Computed values

r2SCAN ΔSCF on r2SCAN+rVV10 geometries gives a C atom (in C6H18HfMgN3O; bonded to 3 H and N; one of 6 alike) of the adsorbed product of the step Mg-O-H* + Hf(NMe2)4 → Mg-O-Hf(NMe2)3* + HNMe2 (earlier: MgCp2 binds at O-H and loses Cp as CpH, then H2O replaces the grafted group's Cp with OH, releasing CpH) on (101) face of alpha-cristobalite SiO$_{2}$ carrying 4.9 hydroxyls per square nanometre as single silanols (at a coverage of 0.61/nm²) (remark: its lab check passed, but had no case like this; the product may have lower forms) a C 1s core ionization energy (relative to the vacuum level of the surface with no adsorbate, calibrated using one experimental peak) of 291.43 eV.
rev-vdW-DF2 predicts that N diffusion into the stepped Mo(321) surface (N at 1.8 at./nm², from its strongest binding site on the surface to its strongest within 2.15 Å below it) has an overall classical barrier height (ZPE excluded) of 2.34 eV, a ZPE correction to E$_{a}$ of 0 eV and a prefactor of the rate constant at 300 °C of 5.2e+12 s⁻¹.
rev-vdW-DF2//r2SCAN+rVV10 gives the reaction (O)2Hf(NEtMe)2* + H2O → (O)2Hf(NEtMe)(OH)* + HNEtMe (co-reactant's ligand exchange; following O-H* + Hf(NEtMe)4 → O-Hf(NEtMe)3* + HNEtMe and then O-H* + O-Hf(NEtMe)3* → (O)2Hf(NEtMe)2* + HNEtMe; the grafted Hf is bonded to three O of the surface) on hydroxylated monoclinic HfO$_{2}$($\bar{1}$11) with 2.3 terminal and 2.3 bridging OH/nm² (1.31 nm² surface cell) (remark: not checked against measurements) a reactant adsorption energy (negative if bound) of -1.19 eV, an energy of reaction between isolated reactants and isolated products of -0.01 eV, an energy change from the separated reactants to the separated products, at the energetically preferred site found of -0.70 eV, a reaction energy excluding product desorption (separated reactants to adsorbed products) of -1.17 eV and a desorption energy of the gaseous product of 1.16 eV.
rev-vdW-DF2 gives *Ru(CH$_{3}$CH) → *Ru + *CH$_{3}$CH on Ru(10$\bar{1}$1) (remark: an earlier saddle may be higher) a Ru-C bond length in the transition state (breaking bond) of 2.83 angstrom, a magnitude of the imaginary frequency at the transition state in the rigid-slab approximation of 227 cm^-1, a Bader charge on the adsorbate in the transition state (net) of -0.42 e and a ZPE correction to the forward barrier of -0.04 eV.
LDA on r2SCAN+rVV10 geometries predicts that a freestanding anatase (I41/amd) TiO$_{2}$ (101) slab with 4 cation layers (2×1 in-plane cell, uptake of 2 H$_{2}$O per face per 39 Å²) (remark: not checked against measurements; these methods wrongly put other TiO2 phases below rutile) has an energy relative to bulk rutile (P42/mnm) and isolated H$_{2}$O at 0 K of -74.7 meV per cation and an E$_{bulk}$(parent crystal) − E$_{bulk}$(rutile, P42/mnm) of -35.8 meV per cation.
transition-state theory on ωB97M-V//r2SCAN+rVV10 predicts that the reaction [C6H4N3]* + Ru(tmm)(CO)3 → [C6H4N3]Ru(tmm)(CO)2* + CO (Ru(tmm)(CO)3 = tricarbonyl(trimethylenemethane)ruthenium) at a full inhibitor layer of benzotriazole (bound by benzotriazole + NH2* → C6H4N3* + NH3; 3.4 per nm²), less one molecule per cell, on amorphous Si$_{3}$N$_{4}$, surface groups: 4.3 NH$_{2}$/nm² + 4.3 NH/nm² (1.16 nm² periodic slab, gas held at 10 Pa) (remark: not checked against measurements; from a constrained structure, not a true saddle; its edge-sharing tetrahedra may be unusually reactive; one patch of a glass that a learned potential made; the slab has a lower form; with estimated vibrations) has a log10 of the forward rate constant from the adsorbed state (s⁻¹) at 250 °C of -4.1.
HSE06 on r2SCAN geometries predicts that an O atom (bonded to 2 In and 2 Zn; 2.67 Å from the defect) at interstitial H (charge -1; as H on metal; nearest metals Zn at 1.7 Å, In at 2.0 Å, In at 2.8 Å, In at 3.0 Å and Zn at 3.1 Å) in In-Ga-Zn oxide (amorphous, 5:1:6 metal atomic ratio) (remark: such values missed their lab check; a learned potential made the glass; usually not the lowest form at this charge; the sign means little, as η is near 1) has a ¹⁷O C_Q of 2.26 MHz.
HSE06//r2SCAN+rVV10 predicts that initially clean amorphous InGaZnO$_{4}$ after adsorption of 0.9 HCl/nm² (1.16 nm² surface cell) (remark: one patch of a glass that a learned potential made) has a vacuum-level shift ΔE$_{vac}$ from the unmodified surface, with the slab-interior potential as reference of -0.10 eV.
rev-vdW-DF2 gives the band of the bend of AsH bonded to three Al (the higher in wavenumber of 2 such; one mode per cell) at the reacting site after the step AsH2C(CH3)3(g) → AsHC(CH3)3* + H* (at two bonded surface atoms (bare Al and bare As)) on clean AlAs(110) (cell area 1.4 nm²) (remark: not checked against measurements; the product may have lower forms) an IR intensity per cell with the field normal to the surface of 0.0 km/mol.
DD-PBE0 on HSE06 geometries gives Fe replacing Zr in m-zirconium oxide (spin-2 center in the 0 charge state, symmetry close to C1) (remark: the ground state is unsure) a summed spin population Σρ(Fe) of 3.65 electrons, a summed spin population Σρ(O) of 0.31 electrons and a summed spin population Σρ(Zr) of 0.04 electrons.
r2SCAN+rVV10 predicts that the band of the Ge-F stretch of F bonded to Ge (6 modes per cell) on fluorinated rutile GeO2(110), with 5.6 terminal F and 5.6 bridging F per nm² (1.1 nm² cell) has a mean bond length ⟨r⟩ of the stretching bonds of 1.723 angstrom and an interatomic force constant along the bond axis, from the Cartesian Hessian of 26.8 eV/Å².
HSE06 ΔSCF on r2SCAN+rVV10 geometries predicts that an I atom (bonded to Si of the surface) of reacted HI (split into I (on Si) and H (on Si)) on bare Si(100) in the p(2×2) buckled-dimer reconstruction (at a coverage of 0.85/nm²) (remark: not checked against measurements; other products may be lower) has an I 3d5/2 BE shift (reference: I attached to H in HI vapor) of -3.04 eV.